DFT results

crystal & space group & case & theory & remark & result \\
\hline
hydroxylated m-HfO$_{2}$($\bar{1}$11) (2.3 terminal OH and 2.3 μ-OH per nm²) & - & band of the Hf-O stretch of OH bonded to Hf (mixed with the torsion of OH bonded to Hf; one mode per cell) at the reacting site before the step O-H* + SiMe2(NMe2)2 → O-SiMe2(NMe2)* + HNMe2, 1.3 nm² cell & rev-vdW-DF2 & - & d$_{avg}$ of the bonds involved in the stretching mode 2.050 Å \\
the gas-phase reaction Zr(NMe2)3(OMe) → Zr(NMe2)3 + OMe & - & - & PBE0-D3(BJ) & not checked against measurements & bond dissociation enthalpy at 298 K 456.9 kJ mol⁻¹; ΔS of reaction at T = 298 K and p = 1 bar 153 J/(mol K) \\
reaction CHC* → CH* + C* on Al/Sc-terminated Al3Sc(111) precovered with 13.8 Al per nm² & - & 1.16 nm² cell & rev-vdW-DF2 & this method missed its lab check on clean surfaces' barriers; the barrier may be too high, as the path starts above the reactants' lowest state & transition-state energy relative to the adsorbed reactant 0.92 eV; reverse activation energy relative to the separately adsorbed products 1.83 eV; TS energy shift, covered minus clean surface, gas-referenced -0.29 eV \\
CH$_{3}$NH$_{2}$(a) → CH$_{2}$NH$_{2}$(a) + H(a) on the Ru(10$\bar{1}$5) facet & - & - & rev-vdW-DF2 & - & length of the breaking C-H bond in the transition state 1.46 Å; rigid-slab imaginary frequency at the first-order saddle point, given as a positive number 931 1/cm; net adsorbate charge at the transition state from Bader analysis -0.01 e; ZPE(TS) − ZPE(reactant state) -0.17 eV \\
VSi2 & P6222 & free-standing 0.63 nm thick (0001) film, 3 atomic layers & r2SCAN & magnetic here, unlike the bulk, perhaps spuriously & relaxed interlayer spacing d_1,2 (layers numbered from the top) 2.128 Å; relaxed interlayer spacing d_2,3 (layers numbered from the top) 2.128 Å \\
YPtIn & P-62m & r2SCAN structure & LAK + Boltzmann transport with a constant mean free path & not checked against measurements & transverse orbital magnetoresistance ratio averaged over three axes for field times mean free path of 100 T nm 2.3 %; transverse orbital magnetoresistance ratio averaged over three axes for field times mean free path of 1000 T nm 48 %; longitudinal orbital MR ratio [ρ(B) − ρ(0)]/ρ(0) at Bℓ = 100 T nm, three-axis mean 1.1 %; longitudinal orbital MR ratio [ρ(B) − ρ(0)]/ρ(0) at Bℓ = 1000 T nm, three-axis mean 18 % \\
pristine W(110) & - & HfI4 adsorbed on a full inhibitor layer of acetic acid (bound by AcOH → C2H3O2* + ½ H2; 7.4 per nm²), 1.48 nm² cell & transition-state theory on optB88-vdW//r2SCAN+rVV10 & not checked against measurements; with estimated vibrations & log10 of the rate constant for non-dissociative desorption in s⁻¹ at 150 °C 11.5; log10 of the rate constant for non-dissociative desorption in s⁻¹ at 250 °C 12.8 \\
Nb(110) with one top-layer Nb atom replaced by Ga & - & - & BEEF-vdW on rescaled rev-vdW-DF2 geometries & the same calculation in rev-vdW-DF2 missed its lab check on pure metals & substitution energy of Ga for Nb (Ga referenced to gas-phase GaH$_{3}$ minus 3/2 H$_{2}$, Nb to solid Nb) -2.49 eV; segregation energy relative to the equivalent site 4.6 Å below the surface (negative if this site is favored) -0.47 eV \\